{"compound": "Sn₄C₃O", "space_group": "Cmmm, no. 65", "method": "optPBE-vdW", "remark": "doubtful: it includes the strain energy of another functional's geometry", "formation energy [eV/atom]": 0.6}
{"compound": "FePt₂Zn", "space_group": "Pmmm, no. 47", "system": "parallel spins", "method": "GGA-PBEsol", "lattice constant a [Å]": 2.761, "lattice constant b [Å]": 3.587, "lattice constant c [Å]": 5.558, "density [g/cm³]": 15.43, "mean distance to the nearest neighbour [Å]": 2.650}